Calculated properties

* bare monoclinic HfO2(-111), Br atom (bonded to 2 Hf of the surface) of reacted Br2 (split into Br (on Hf) and Br (on O)), coverage 0.76 per nm²: r²SCAN ΔSCF on r²SCAN+rVV10 geometries (remark: not checked against measurements; other products may be lower) chemical shift ΔE$_{b}$ of the bromine 3d5/2 binding energy relative to bromine bonded to bromine in Br$_{2}$ vapour -3.77 eV, initial-state part of the Br 3d5/2 XPS chemical shift relative to bromine bonded to one neighboring bromine in Br$_{2}$ vapor -2.03 eV, final-state part of ΔBE(Br 3d5/2) vs. Br bonded to Br in Br$_{2}$(g) -1.74 eV
* hydroxyl-terminated bixbyite In$_{2}$O$_{3}$(111) with 3.4 bridging OH groups per square nanometer, Br atom (bonded to In of the surface; accepting an H bond from O) of reacted HBr (split into Br (on In) and H (on O)), at a coverage of 0.56/nm²: PBEsol ΔSCF on r²SCAN+rVV10 geometries (remark: not checked against measurements; other products may be lower) Br 3d5/2 binding energy shift relative to Br bonded to H in gas-phase HBr -4.31 eV
* clean Si-Co-Si trilayer-terminated CoSi$_{2}$(111), Br atom (bonded to Ti; one of 2 alike) of intact adsorbed TiBr4, at a coverage of 0.91/nm²: PBEsol ΔSCF on r²SCAN+rVV10 geometries (remark: not checked against measurements; partly dissociated, with a bond stretched by over 18%; at best metastable, as a reacted form is lower) BE(Br 3d5/2) + Φ(adsorbate-free surface) − BE(Br 3d5/2, Br bonded to Ti in TiBr$_{4}$ gas) -2.20 eV
* bare Co(0001), Br atom (bonded to 3 Co of the surface; one of 2 alike) of reacted Br2 (split into 2 × Br (on Co)), coverage 1.19 per nm²: RPBE ΔSCF on r²SCAN+rVV10 geometries (remark: not checked against measurements; other products may be lower) Br 3d5/2 XPS BE shift (ref. Br bonded to Br in Br$_{2}$ gas, adsorbate-free surface WF added) -3.49 eV